Calculated properties

| crystal | symmetry | system | theory | remark | result |
|---|---|---|---|---|---|
| monoclinic HfO$_{2}$ | - | In–H complex (In$_\text{Hf}$–H$_\text{i}$), charge +1, spin 1/2, about C1 symmetry | HSE | - | net spin on all the H atoms 0.00 electrons; net spin on all the Hf atoms -0.03 electrons; net spin on all the In atoms 0.00 electrons; net spin on all the O atoms 1.03 electrons |
| monoclinic ZrO$_{2}$ | P2$_{1}$/c | Si–H complex (Si$_\text{Zr}$–H$_\text{i}$), charge 0, spin 1/2, about C1 symmetry | PBEsol on HSE06 geometries | this charge is never the stable one | net spin on all the H atoms 0.21 electrons; net spin on all the O atoms 0.37 electrons; net spin on all the Si atoms 0.36 electrons; net spin on all the Zr atoms 0.05 electrons |
| zircon-type ZrSiO$_{4}$ | - | vacancy–H complex (Vac$_\text{O}$–H$_\text{i}$), charge 0, spin 1/2, about Cs symmetry | r2SCAN on HSE06 geometries | this charge is never the stable one | net spin on all the H atoms 0.14 electrons; net spin on all the O atoms 0.17 electrons; net spin on all the Si atoms 0.06 electrons; net spin on all the Zr atoms 0.63 electrons |
| InP | - | vacancy–H complex (Vac$_\text{P}$–H$_\text{i}$), charge +1, spin 1/2, about Cs symmetry | PBEsol on HSE06 geometries | this charge is never the stable one | net spin on all the H atoms 0.09 electrons; net spin on all the In atoms 0.55 electrons; net spin on all the P atoms 0.36 electrons |
| ordered Hf$_{0.5}$Zr$_{0.5}$O$_{2}$ | Pc | Y–H complex (Y$_\text{Hf}$–H$_\text{i}$), polar orthorhombic phase, Hf and Zr in alternate (001) planes, charge -1, spin 1/2, about C1 symmetry | HSE | this charge is never the stable one | net spin on all the H atoms 0.23 electrons; net spin on all the Hf atoms 0.06 electrons; net spin on all the O atoms 0.27 electrons; net spin on all the Y atoms 0.02 electrons; net spin on all the Zr atoms 0.42 electrons |